Simulation summary

Formula, Symmetry, System, Theory, Remark, Result
rhombohedral Al₄NP₃ (112̄0) surface, "R3m, #160", 5.5 Å film, PBEsol, -, electron affinity χ 4.88 eV
monoclinic Pt₅Ag₇ intermetallic, "Pm, #6", -, r²SCAN, -, unit cell dimension a 8.055 Å; length of lattice vector b 2.811 Å; c-axis length 8.621 Å
tetragonal hafnium ruthenium silicide (Hf₂RuSi₂), "P4/mbm, #127", "neutral Hf vacancy defect, 30-atom cell", MVS, -, average DOS within approximately ±0.4 eV of the Fermi level 0.388 states/eV per atom
rhombohedral palladium telluride (Pd₃Te₈), "R3̄, #148", "neutral antisite Te on the Pd sublattice, 33-atom cell", r²SCAN, -, average displacement of first-nearest-neighbor atoms away from the defect site 0.277 Å; greatest distance moved by any host atom 0.336 Å
tetragonal SrMg₂Rh₂ intermetallic, "I4/mmm, #139", "Ca at the Mg position, 25% Ca", PBEsol+DMFT, -, largest persistent d-electron local moment in the paramagnet 0.046 μB; highest instantaneous on-site magnetic moment of the d electrons 0.951 μB
orthorhombic CdZn₃Se₂Te₂, "Amm2, #38", "neutral antisite Se on the Te sublattice (next to 2 Cd and 2 Zn), 32-atom cell", HSE06, -, calculated largest E_g near the Fermi energy 1.641 eV; calculated E_gap (HOMO-LUMO) 1.641 eV
Sn8Ge2S9Se, P1, "neutral S vacancy (site 9 of 9), 40-atom cell, from the pure elements", PET-OMAD-S (machine-learned potential), -, E_form 1.75 eV
Os2Sb2TeS, P-1, -, HSE06, -, volume per atom 20.2 Å3/atom
Mg3Pt3Al2, P63/mcm, "Sn substituting for Al, 1 in 8", PBEsol, -, average DOS within approximately ±0.4 eV of the Fermi level 0.340 states/eV per atom
trigonal lanthanum silver antimonide (LaAg₃Sb₂), "P3̄m1, #164", -, PBEsol, -, heat of formation -0.43 eV atom⁻¹
cubic Mg₈Si₃Ge, "Pm3̄m, #221", -, r²SCAN, -, volume per atom 21.2 Å3/atom
cubic HfNH (110) surface, "F4̄3m, #216", 7.0 Å film, HSE06, -, electron affinity χ 2.14 eV
BiSb3Se6, P21/m, "(010) surface, 8.0 Å film", HISS+SOC, -, calculated band gap 1.74 eV
orthorhombic Cs₄F₃Br, "Pmmm, #47", -, r²SCAN, -, volume per atom 33.3 Å3/atom
orthorhombic Ag₅Au₃Al₆ intermetallic, "Amm2, #38", -, WC, -, calculated band gap 0.00 eV
L12 Ni₃Sn, "Pm3̄m, #221", "Re at the Sn position, 1 in 8", AM05, doubtful: it includes the strain energy of another functional's geometry, substitution energy 1.06 eV
orthorhombic Zr₅In intermetallic, "Cmmm, #65", "(010) facet, 13.6 Å film", r²SCAN+D3(BJ), -, work function 3.84 eV
WC-type NbN, P-6m2, "Pd substituting for Nb, 1 in 18", HSE06, -, substitution energy 4.50 eV
monoclinic barium strontium sulfide (BaSrS₁₂), "C2, #5", -, LDA, -, heat of formation -0.77 eV atom⁻¹
monoclinic Si₂CGe, "Pm, #6", "neutral Si vacancy defect (site 3 of 8), 32-atom cell", GFN1-xTB (tight binding), -, average DOS within approximately ±0.4 eV of the Fermi level 0.190 states/eV per atom
ScNiAl4, P21/m, "(110) surface, 11.4 Å film", r²SCAN+rVV10, -, work function 4.15 eV
rhombohedral indium nickel fluoride (InNiF₆), "R3̄, #148", "(101̄0) facet, 7.3 Å film", HSE06, -, max. atomic spin moment m_s 2.191 μB
tetragonal Sc₂RuZn₂ intermetallic, "I4/mmm, #139", "(101) facet, 12.6 Å film", r²SCAN, -, surface energy σ 1.88 J/m2
Cd2ZnTe3, C2, "(100) surface, 6.7 Å film", r²SCAN, -, surface energy σ 0.30 J/m2
hexagonal AuInSn intermetallic, "P6₃mc, #186", "neutral In vacancy defect, 24-atom cell", HISS, -, average DOS within approximately ±0.4 eV of the Fermi level 0.345 states/eV per atom
rhombohedral magnesium mercury telluride (MgHg₄Te₅), "R3m, #160", "(010) facet, 6.9 Å film", HISS, doubtful: the cell's symmetry or starting geometry may have kept it from a lower structure, electron affinity χ 3.79 eV
rhombohedral YNi₄Ga₂Al intermetallic, "R3̄m, #166", "(101̄0) facet, 4.6 Å film", PBEsol, -, calculated band gap 0.00 eV
hexagonal MgLaCu₂ intermetallic, "P6₃/mmc, #194", "(101̄0) facet, 7.9 Å film", HSE06, doubtful: it includes the strain energy of another functional's geometry, surface energy σ 1.16 J/m2
K8Na3Tl13, R-3m, "neutral K vacancy (12-fold site), 24-atom cell", PBEsol, -, average DOS within approximately ±0.4 eV of the Fermi level 0.520 states/eV per atom
Mg2SiO4, P-3m1, "As substituting for Si, 1 in 6", r²SCAN, -, substitution energy 6.79 eV
rhombohedral NiAu₄Sn₁₀ intermetallic, "R3̄m, #166", "(0001) facet, 19.9 Å film", MACE-MPA-0 (machine-learned potential), -, surface energy σ 0.33 J/m2
tetragonal Pd₅AgZn₄ intermetallic, "P4/mmm, #123", "(101) facet, 11.4 Å film", HSEsol, doubtful: it includes the strain energy of another functional's geometry, surface energy σ 1.71 J/m2